DFT results

crystal & symmetry & system & method & remark & result \\
\hline
InGaZnO$_{4}$ in a low-density amorphous state at 4.75 g/cm³ & - & Ga atom (bonded to 4 O; 3.20 Å from the defect) at an O vacancy (charge +2; the missing O was bonded to 1 In, 1 Ga and 1 Zn; nearest metals Zn at 1.9 Å, In at 2.2 Å, Ga at 2.5 Å, Ga at 3.2 Å and Ga at 3.3 Å) & HSE06 on r²SCAN geometries & such values missed their lab check; a learned potential made the glass & ⁷¹Ga quadrupolar coupling constant C_Q 18.3 MHz \\
free-standing brookite TiO$_{2}$(001) slab with 6 cation layers & - & Miller indices based on a 9.2 × 5.4 × 5.1 Å unit cell, relaxed in-plane lattice constants, areas taken before relaxation, unpassivated & PBEsol on r²SCAN+rVV10 geometries & not checked against measurements; these methods wrongly put other TiO2 phases below rutile & energy above the bulk P42/mnm rutile phase 223.8 meV per cation; energy of the bulk counterpart above bulk rutile (P42/mnm) -41.9 meV per cation \\
Ga$_{2}$O$_{3}$ in the amorphous state & - & O atom (bonded to 3 Ga; 3.85 Å from the defect) at an O vacancy (charge 0; the missing O was bonded to 4 Ga; nearest metals Ga at 1.4 Å, Ga at 2.0 Å, Ga at 2.1 Å, Ga at 2.2 Å and Ga at 3.4 Å) & DFT (r2SCAN) & not checked against measurements; a learned potential made the glass; with the core hole its sign may differ & initial-state O 1s core-level binding energy shift relative to the O average in the defect-free film 0.65 eV; change in the atom's initial-state O 1s binding energy on introducing the defect 0.13 eV \\
clean TiN (100) facet & - & HfCl4 adsorbed on a full inhibitor layer of ethanol (bound by EtOH → C2H5O* + ½ H2; 6.7 per nm²), less one molecule per cell,, supercell area of 1.78 nm² & transition-state theory on rev-vdW-DF2//r²SCAN+rVV10 & not checked against measurements; it binds more strongly between the inhibitors; with estimated vibrations & log10[k$_{des}$,mol (s⁻¹)] at 150 °C 12.5 \\
ordered Sc$_{0.125}$Al$_{0.875}$N & Cm & O$_\text{i}$ defect, ordered alloy & DD-RSH-CAM & a lower state may be missing; the carriers may be the host's own; a charge may not be stable; this method missed its lab check & max. stable charge state q 2 e \\
methylated amorphous SiO$_{2}$ as a model for SiOCH, with 2.8 Si–CH$_{3}$ nm⁻² and 1.4 OH nm⁻² & - & triethylaluminium adsorbed, supercell area of 1.45 nm² & r²SCAN+rVV10 & not checked against measurements; one patch of a glass that a learned potential made; the slab may have a lower form & E$_{ads}$ of the molecule (negative = bound) -1.10 eV \\
CuCl(110) & - & reaction Cu* + Cl* + 2 CNCH3(g) → Cu vacancy + CuCl(CNCH3)2(g) at a top Cu atom (originally bonded to 3 Cl), 1.60 nm² cell & ωB97M-V//r²SCAN+rVV10 & not checked against measurements; the whole slab distorted, so it may not be the real surface & overall reaction energy per atom removed 0.52 eV \\
adsorbate-free Ir (111) facet & - & C atom (bonded to H, 2 C and Ir; one of 6 alike) of intact adsorbed (1,3-cyclohexadiene)(methylcyclopentadienyl)iridium, at a coverage of 0.98/nm² & PBEsol ΔSCF on r²SCAN+rVV10 geometries & not checked against measurements; partly dissociated, with a bond stretched by over 18% & core-level C 1s binding-energy shift (relative to C bonded to H, 2 C and Ir in gaseous Ir(MeCp)(chd), 1.44, 1.52 and 2.13 Å from its heavy neighbours, after adding the adsorbate-free surface's work function) 0.61 eV \\
Mo & Im$\bar{3}$m & Zr$_\text{Mo}$–V$_\text{Mo}$ pair, in the lowest-energy configuration along its migration path & DFT-PBEsol & this method missed its lab check & minimum principal component of the elastic dipole tensor (positive = expansive) -4.9 eV; P$_{2}$, elastic dipole tensor eigenvalue with P$_{1}$ ≤ P$_{2}$ ≤ P$_{3}$ (positive for expansion) -0.4 eV; largest eigenvalue of the defect force-dipole tensor (positive when the defect expands the lattice) -0.4 eV \\
an O vacancy in amorphous In-Ga-Zn oxide (In:Ga:Zn = 1:4:1) & - & 174-atom sample no. 2 & DD-PBE0 + transition-state theory with r²SCAN prefactors & a learned potential made the glass; not checked against measurements & E$_{a}$(D) of the defect (q = +2, 100–400 °C) 1.21 eV; log10 of the diffusion pre-exponential factor D$_{0}$ in cm²/s, charge state +2, 100 to 400 °C -2.1 \\
Ga dangling bond back-bonded to three N atoms near the interface of SiO$_{2}$ on the polar faces of Al$_{0.25}$Ga$_{0.75}$N & - & in Al$_{0.25}$Ga$_{0.75}$N, 0.6 Å from the metal-polar Al$_{0.25}$Ga$_{0.75}$N(0001)/SiO$_{2}$ interface (no. 1) & hybrid DFT (HSE06) & one site in one model; one charge is only metastable; this method failed its lab check on Si and SiC & 0/-1 CTL relative to the Al$_{0.25}$Ga$_{0.75}$N VBM 3.74 eV; E$_{CBM}$(Al$_{0.25}$Ga$_{0.75}$N) − ε(0/-1) -0.02 eV; 0/-1 CTL referenced to the VBM of amorphous SiO$_{2}$ 4.72 eV; E$_{CBM}$(a-SiO$_{2}$) − ε(0/-1) 2.75 eV \\
Mg-doped tetragonal (P42/nmc) Hf$_{0.5}$Zr$_{0.5}$O$_{2}$ with Mg on 9.38% of cation sites and compensating vacancies on 4.69% of O sites & - & σ = 0, single SQS configuration, Zr$_{15}$Hf$_{14}$Mg$_{3}$O$_{61}$ & DFT (r2SCAN) & the same calculation in r2SCAN+rVV10 missed its lab check; the tetragonal cell is distorted, and is tetragonal only on average & mean static relative permittivity at constant strain 35.8; minimum principal static dielectric constant (clamped, constant strain) 20.5; median principal value of the static relative permittivity tensor, constant strain 38.5; largest principal static dielectric constant at fixed strain 48.4 \\
interstitial H atom in the vicinity of the a-Al$_{2}$O$_{3}$/a-InGa$_{3}$Zn$_{2}$O$_{8}$ interface & - & within amorphous InGa$_{3}$Zn$_{2}$O$_{8}$, 0.6 Å off interface 1, attached to 1 O in charge state q = +1, to 1 Ga and 1 Zn in charge state q = -1 & hybrid DFT (HSE06) & one site in one model; one charge is only metastable; the H stays a proton, with its electrons on the stack's own atoms; not converged with the cell's size; this method missed its lab check; includes rebonding & vertical transition level relative to the a-InGa$_{3}$Zn$_{2}$O$_{8}$ valence band maximum, q = 0 → +1 1.81 eV; ionic relaxation energy in charge state +1 after a vertical transition from charge state 0 3.53 eV; configuration coordinate displacement ΔQ for the +1/0 transition 24.9 amu^½ Å \\
Ca$_{2}$MgPd$_{2}$ & Immm & (011) single crystal, in-plane transport perpendicular to [100], fully diffuse surface scattering (p = 0) & r²SCAN + a Boltzmann size-effect model & not checked against measurements; its bulk resistivity comes from a calculation that missed its lab check & ρ$_{film}$ (5 nm, 295 K) 25.9 μΩ cm; ρ$_{film}$ (10 nm, 295 K) 17.6 μΩ cm; ρ$_{film}$ (20 nm, 295 K) 13.0 μΩ cm \\
amorphous Si3N4 with 4.3 NH2 and 4.3 NH per nm² & - & reaction Ru(C6H6)(chd) → Ru(C6H6)* + chd (Ru(C6H6)(chd) = (benzene)(1,3-cyclohexadiene)ruthenium), 1.16 nm² cell & rev-vdW-DF2//r²SCAN+rVV10 & r2SCAN+rVV10 missed its lab check on barriers; a lower path may exist; from a constrained structure, not a true saddle; its edge-sharing tetrahedra may be unusually reactive; one patch of a glass that a learned potential made; the slab has a lower form & activation barrier from the adsorbed state 2.60 eV; transition-state energy relative to the separated reactants 1.81 eV \\
gaseous AlMe2(OPh) & - & - & PBE0-D3(BJ) & - & Al-C bond length (central atom to ligand) 1.945 Å; Al-O bond length (central atom to ligand) 1.712 Å; IAO partial charge of the central Al atom 1.28 e; atoms-in-molecules (AIM) charge of the central Al atom 2.36 e \\
free-standing monolayer 2H-MoS2 & - & - & dielectric-dependent range-separated hybrid r²SCAN & such values missed their lab check & E$_{VBM}$ − E$_{vac}$ -6.66 eV \\
InEt3 adsorbed on bare Cu(111) & - & molecular adsorption, coverage 0.67 nm⁻² & r²SCAN+rVV10 & at best metastable, as a reacted form is lower in r2SCAN+rVV10 & shortest bond from adsorbate In to surface Cu 2.78 Å; largest In-C bond length change, adsorbed minus free molecule 0.060 Å; largest C-H bond length change, adsorbed minus free molecule 0.011 Å \\
the gas-phase dissociation SeMeCl → SeMe + Cl & - & - & ωB97M-V//ωB97X-D3(BJ) & not checked against measurements & BDE at 0 K 2.61 eV \\
a-HfO$_{2}$ with a surface OH coverage of 6.7 per nm² & - & reaction [C4H9O3P]H* + Hf(OtBu)4 → [C4H9O3P]Hf(OtBu)3* + tBuOH (Hf(OtBu)4 = tetrakis(tert-butoxo)hafnium) at a full inhibitor layer of butylphosphonic acid (bound by BuPO3H2 + OH* → PC4H10O3* + H2O; 3.3 per nm²), less one molecule per cell,, in-plane cell area 1.19 nm², pressure of the gas 10 Pa & transition-state theory on optB88-vdW//r²SCAN+rVV10 & not checked against measurements; crowded by its periodic images; one patch of a glass that a learned potential made; other bonds change too; with estimated vibrations & log10 of the net turnover frequency in s⁻¹ at 150 °C, neglecting competing reactions 1.1; log10 of the net turnover frequency in s⁻¹ at 250 °C, neglecting competing reactions 1.3; log10 of the net turnover frequency in s⁻¹ at 350 °C, neglecting competing reactions 0.1 \\
Y + Rh system (two neutral atoms in free space) & - & lowest state found, positive when the dipole vector (− to +) points toward Rh & scalar-relativistic r²SCAN & - & dipole moment function μ(R) at R = 0.7 Å -4.40 D; dipole moment function μ(R) at R = 0.8 Å -2.70 D; dipole moment function μ(R) at R = 0.9 Å -2.80 D; dipole moment function μ(R) at R = 1 Å -3.32 D; dipole moment function μ(R) at R = 1.1 Å -3.68 D; dipole moment function μ(R) at R = 1.2 Å -3.77 D \\
wurtzite Al$_{0.67}$Sc$_{0.33}$N with 8.33% Ga on the cation sublattice & - & (0001)-oriented film at 0% epitaxial strain, biaxial, one Al$_{28}$Sc$_{16}$Ga$_{4}$N$_{48}$ special quasirandom structure, uniform switching through the hexagonal layered (h-BN-type) phase & DFT (LDA) & the same calculation in r2SCAN+rVV10 missed its lab check; real films switch at far lower fields & forward intrinsic coercive field (maximum-slope estimate from the switching path) 19.7 MV/cm; homogeneous-switching coercive field from the path's steepest slope, backward 19.8 MV/cm \\
Ge monolayer on Si(001)-(2×1), bare except at the reaction site & - & reaction C(CH3)3* → H* + CH2C(CH3)2(g) (β-hydride elimination; the group's β H atom goes to a surface Ge atom that is two bonds from its site) at the two atoms of one dimer (Ge-C(CH3)3 and Ge-H), surface supercell of 2.36 nm² & rev-vdW-DF2//r²SCAN+rVV10 & not checked against measurements; a state with two lone dangling bonds may have a lower, spin-polarized form; its electronic state is in doubt & ΔE to the non-interacting products (reaction energy) 1.94 eV; energy required to desorb the gaseous product 1.09 eV \\
Ca-substituted polar orthorhombic Hf$_{0.5}$Zr$_{0.5}$O$_{2}$ with Ca on 6.25% of cation sites and 3.12% of the O sites vacant to compensate it & - & σ = 0, one Hf$_{15}$Zr$_{15}$Ca$_{2}$O$_{62}$ SQS supercell, coherent polarization reversal with polar/spacer layer exchange & DFT (LDA) & not checked against measurements & ΔE$_{sw}$ (switching barrier) 52.0 meV per formula unit; relative energy of the reversed state (initial state = 0, dopants not redistributed) 47.3 meV per formula unit; P$_{sp}$ (half the switching charge along c) 46.7 μC/cm² \\
0.781 at.% Bi-substituted Si (Fd-3m, impurity density 3.9×10²⁰ cm⁻³) & - & periodic charge-neutral doping, pristine r2SCAN lattice constants, SOC not included & DFT (r2SCAN) & not checked against measurements & ΔE$_{VBM}$ (doped minus undoped, host cores aligned) -0.014 eV; Bloch character retained by the valence band edge 99 %; VBM weight on Bi 1.5 %; energy shift of the bottom of the conduction band on doping, with the cores of the host atoms lined up -0.045 eV; spectral weight retained by the conduction band edge 95 %; bismuth character of the conduction band edge 3.3 % \\
amorphous Ga-Zn mixed oxide with a molar Ga-to-Zn ratio of 1:5 & - & Zn atom (bonded to 4 O; 3.09 Å from the defect) at interstitial H (charge -1; as a hydroxyl; nearest metals Ga at 2.4 Å, Zn at 2.5 Å, Zn at 2.5 Å, Zn at 2.6 Å and Zn at 3.0 Å) & DFT (r2SCAN) & such values missed their lab check; a learned potential made the glass; it may ionize in a larger cell; metals trap two of the electrons, and in HSE06 such forms are almost never as stable as charge +1; includes a lasting rearrangement of the glass; the sign means little, as η is near 1 & ⁶⁷Zn quadrupole coupling C_Q (eQV_zz/h) -20.6 MHz; EFG asymmetry parameter η 0.94 \\
F interstitial in amorphous In-Ga-O (In:Ga = 1:5) & - & site of a twofold-coordinated fluoride anion at charge -1, F–Ga and F–In distances of 1.95 and 2.28 Å respectively, Fermi energy at the conduction band edge, with respect to ½F$_{2}$ & DD-PBE0 & a learned potential made the glass; not checked against measurements; one site in one model & formation energy in charge state -1 -4.12 eV \\
bare (0001) face of ruthenium & - & HfCl4 adsorbed on a full inhibitor layer of (dimethylamino)trimethylsilane (bound by SiMe3(NMe2) → SiC5H14N* + ½ H2; 1.9 per nm²), less one molecule per cell,, supercell area of 1.57 nm² & r²SCAN+rVV10 & not checked against measurements & E$_{ads}$ of the molecule (negative = bound) -3.18 eV \\
SiHN(CH$_{3}$)$_{2}$* dissociation to N(CH$_{3}$)$_{2}$* and SiH* on the Si termination of ZrSi$_{2}$(021) (c < a < b setting) & - & - & r²SCAN+rVV10//rev-vdW-DF2 & not checked against measurements & reaction energy at infinite separation of the adsorbed species -0.89 eV \\
gaseous PI3 & - & name: phosphorus triiodide & binary-encounter-Bethe (BEB) theory on Hartree-Fock orbitals with an ωB97M-V threshold & not checked against measurements & Maxwellian electron-impact ionization rate coefficient at T$_{e}$ = 2 eV 1e-15 m³/s; Maxwellian electron-impact ionization rate coefficient at T$_{e}$ = 3 eV 7.1e-15 m³/s; Maxwellian electron-impact ionization rate coefficient at T$_{e}$ = 5 eV 3.9e-14 m³/s; Maxwellian electron-impact ionization rate coefficient at T$_{e}$ = 10 eV 1.7e-13 m³/s \\
amorphous In-Zn mixed oxide with a molar In-to-Zn ratio of 1:3 & - & In atom (bonded to 5 O; to 6 O without the defect; 2.66 Å from the defect) at an O vacancy (charge +2; the missing O was bonded to 2 In and 2 Zn; nearest metals In at 2.2 Å, Zn at 2.5 Å, Zn at 2.5 Å, In at 2.7 Å and In at 3.2 Å) & HSE06 on r²SCAN geometries & such values missed their lab check, which had only other elements; a learned potential made the glass & ¹¹⁵In quadrupolar coupling constant C_Q -244 MHz \\
bond scission of adsorbed CH$_{2}$C(CH)N that gives CH$_{2}$CN* and CH* on the Si-terminated (10$\bar{1}$2) surface of TaSi$_{2}$ & - & - & optB88-vdW//rev-vdW-DF2 & the same calculation in rev-vdW-DF2 missed its lab check & transition-state energy relative to the adsorbed reactant 0.78 eV \\